* orthorhombic NbAuZnGa [Pmmm]: r2SCAN meta-GGA C44 76.7 GPa, C55 71.0 GPa, C66 89.6 GPa
* triclinic C₁₁H₁₁CdNO₅ [P1̄]: r2SCAN+rVV10 C11 28.8 GPa, C12 13.8 GPa, C13 25.5 GPa, C22 31.2 GPa, C23 26.0 GPa, C33 54.7 GPa
* orthorhombic Dy₂B₄C [Immm]: r2SCAN meta-GGA C44 79.9 GPa, C55 156 GPa, C66 157 GPa
* monoclinic La₂MnC₂ [C2/m]: r2SCAN meta-GGA C46 -4.8 GPa
* orthorhombic Y₂Zn₅Ge [Cmcm]: r2SCAN meta-GGA C11 173 GPa, C12 37.9 GPa, C13 52.1 GPa, C22 183 GPa, C23 37.8 GPa, C33 180 GPa
* triclinic Ca₄TiSn₃Si₄O₂₀ [P1̄]: r2SCAN meta-GGA C24 -14.9 GPa, C25 -23.6 GPa, C26 9.1 GPa, C34 -39.3 GPa, C35 18.8 GPa, C36 -17.0 GPa
* orthorhombic Sr₂RhPdGa₄ [Amm2]: r2SCAN meta-GGA C44 19.3 GPa, C55 25.1 GPa, C66 48.5 GPa
* monoclinic LiBa₂GaS₄ [P2₁/m]: r2SCAN+rVV10 C11 89.8 GPa, C12 28.2 GPa, C13 35.8 GPa, C22 76.0 GPa, C23 21.4 GPa, C33 93.9 GPa
* monoclinic Ca₃F₇ [C2/m]: r2SCAN meta-GGA C44 40.0 GPa, C55 44.3 GPa, C66 38.2 GPa, C15 12.6 GPa, C25 -1.9 GPa, C35 22.5 GPa
* Y2CuIn8 [P4/mmm]: r2SCAN meta-GGA C11 97.6 GPa, C12 38.0 GPa, C13 48.6 GPa, C33 96.3 GPa, C44 18.7 GPa, C66 29.9 GPa
* Sc2AuGa [P4/mmm]: r2SCAN meta-GGA C11 131 GPa, C12 71.1 GPa, C13 87.3 GPa, C33 125 GPa, C44 59.0 GPa, C66 56.5 GPa
* tetragonal Ca₂Pt₇ZnP₃ [I4̄m2]: r2SCAN meta-GGA C11 239 GPa, C12 125 GPa, C13 132 GPa, C33 242 GPa, C44 53.1 GPa, C66 58.3 GPa